Simulation summary

YLuO3 (R3c) by MACE-MPA-0+D3(BJ) (machine-learned potential) => mean atomic volume 14.0 Å³ per atom
Si3C2Ge (P21) by PBEsol => formation energy 0.13 eV per atom
RbBSe3 (P21/c) by LDA (remark: doubtful) => electron effective mass m* 0.88 m0
Mo2WO9 (Cmmm) by MACE-MPA-0 (machine-learned potential) => Debye characteristic temperature from elastic data 586.7 K
GaP3O9 (gallium metaphosphate) (Cc) by PBE (remark: doubtful) => hole conductivity effective mass (directional harmonic mean) 3.727 m0
Au3Ag (R-3m), neutral Au vacancy (site 1 of 4), 32-atom cell, Au-rich by r2SCAN => formation energy E_f 0.39 eV
Ga6Te2SSe3, freestanding sheet by HSEsol (remark: doubtful) => VBM depth below vacuum 6.06 eV
Ga4TeSeS2, freestanding sheet by PBE (remark: doubtful) => VBM depth below vacuum 5.23 eV
Li2BrCl (Imma), Se at the Br position (Se_Br) (site 1 of 2), 1 of 8 replaced by PBEsol => substitution energy 2.91 eV
HfPtSSe3 (Pm), freestanding sheet, 2L by r2SCAN (remark: doubtful) => conduction band minimum below the vacuum level 4.83 eV
BiSb3Te6 (Pm), sheet, 1 layer by PBEsol+D3 => conduction band minimum below the vacuum level 4.27 eV
2H-tungsten telluride, freestanding sheet, 1L by rev-vdW-DF2 => electron effective mass m* 0.31 m0
PtS (platinum monosulfide) (P42/mmc), (101) facet, film thickness 18.1 Å by r2SCAN => VBM depth below vacuum 5.61 eV
gamma-TiAl (P4/mmm), B substituting for Al, 12.5% B by r2SCAN => near-Fermi-level density of states (DOS, window half-width ≈ 0.4 eV) 0.730 states/eV per atom
ZrTa6C7 (R-3m), Mo substituting for Ta (site 1 of 3), 16.7% Mo by PBE => near-Fermi-level density of states (DOS, window half-width ≈ 0.4 eV) 0.326 states/eV per atom
ZrNbN2 (P-6m2) by AM05 (remark: doubtful: it includes the strain energy of another functional's geometry) => formation energy -1.70 eV per atom
Cd4SeTe3 (Pm), Al substituting for Cd (site 2 of 4), 1 in 16 by PBE (remark: doubtful: it includes the strain energy of another functional's geometry) => substitution energy 0.63 eV
ScAl3N4 (Pm-3m) by PBEsol => crystal density 4.113 g/cc, average nearest-neighbour interatomic distance 2.094 Å, unit cell dimension a 4.188 Å, average distance between Sc and its 6 nearest neighbours 2.094 Å, average distance between Al and its 6 nearest neighbours 2.094 Å
Fe3Co2Ni (Cmmm), (010) facet, film thickness 5.8 Å by r2SCAN+rVV10 => workfunction 4.89 eV
CrZrO3 (Pnma) by PBEsol (remark: not the ground state) => maximum site-projected spin moment 2.923 μ_B
Cs2PtBr6, (110) film, about 8 Å thick (on the ordered crystal's own axes), with Cl for the outermost Br by HSE06@PBE => conduction band minimum below the vacuum level 4.41 eV
Cd4HgTe2Se3 (Cm) by PET-OMat-S+D3(BJ) (machine-learned potential) => vt (polycrystal) 1.431 km s⁻¹, Debye characteristic temperature from elastic data 152.7 K
SnHf2SiO8 (Pm) by PBEsol => electron effective mass m* 0.43 m0
Ca2WSeO8 (I-4) by PET-OMAD-S (machine-learned potential) => vt (polycrystal) 2.665 km s⁻¹, Debye characteristic temperature from elastic data 381.9 K